Computed values

r2SCAN predicts that a niobium atom occupying a titanium lattice site (site 1 of 3) in triclinic HfN₆Ti₅ in P1̄ (1/15 substitution) has a lattice parameter a of 3.045 Å, a b-axis length of 6.085 Å, a lattice parameter c of 6.809 Å, a doped-site bond distance d_avg, averaged over the 6 nearest neighbours of 2.204 Å and a relative change in mean atomic volume of 0.700 %.

LDA predicts that the neutral nitrogen vacancy (site 6 of 6) in trigonal AlIn₂N₃ in P3m1 (supercell of 48 atoms) has a calculated largest energy gap near the Fermi level of 0.386 eV and a calculated highest occupied to lowest unoccupied eigenvalue gap of 0.000 eV.

HSE06 predicts that a carbon atom occupying a nitrogen lattice site (site 5 of 6) in trigonal Al₂N₆Sc₃Y in P3m1 (5.56% C doping) (remark: doubtful) has a net spin magnetic moment per cell of 0.333 μ_B and a largest on-site spin moment of 0.119 μ_B.

PBEsol gives a phosphorus substitutional in diamond cubic elemental silicon in Fd3̄m (1/32 substitution) a substitution energy E_sub of 0.11 eV.

rev-vdW-DF2 gives a neutral tungsten-on-tellurium antisite (site 1 of 3) in trigonal ordered W₀.₅Mo₀.₅S₀.₅Te₁.₅ in P3̄m1 (supercell of 36 atoms) an average nearest-neighbor outward relaxation at the defect site of -0.203 Å and a maximum change in position of a host atom of 0.205 Å.

PET-MAD-S 1.6 (machine-learned potential) gives a silver atom occupying a copper lattice site in trigonal Al₃CuTi in P3m1 (1/6 substitution) a substitution energy E_sub of 0.71 eV.

rSCAN predicts that ScTaO4 in Cmmm has a calculated E_gap of 3.05 eV.

PBEsol predicts that Pb substituting for Al (site 4 of 4) in GaAl4As5 in Cm (1 in 20) has a lattice parameter a of 13.37 Å, a b-axis length of 4.035 Å, a lattice parameter c of 9.877 Å, a doped-site bond distance d_avg, averaged over the 4 nearest neighbours of 2.742 Å and a relative change in mean atomic volume of 1.714 %.

PBE predicts that a (112̄0) slab of trigonal ordered Ga₀.₂₅Al₀.₇₅N in P3m1 (film 7.9 angstroms in thickness) has an average nearest-neighbour interatomic distance of 1.859 Å, a slab thickness d between the centres of the outermost atoms of 6.481 Å and a smallest interatomic separation of 1.789 Å.

rev-vdW-DF2 gives the neutral platinum vacancy (next to 1 S, 3 Se and 2 Te) in monoclinic Pt₃SSe₄Te in Cm (27-atom simulation cell, with respect to the elemental phases) (remark: doubtful: the cell, or its vacuum, may be too small for this result) a ΔE_f of 1.74 eV.

MS2 predicts that Nb substituting for Zr in Zr2N in P42/mnm (25% Nb) has a DOS within ~0.4 eV of E_F of 0.464 states/eV per atom.

PBE predicts that a bismuth atom occupying a germanium lattice site in trigonal Al₂Ge₂Y in P3̄m1 (1/12 substitution) has a DOS within ~0.4 eV of E_F of 0.323 states/eV per atom.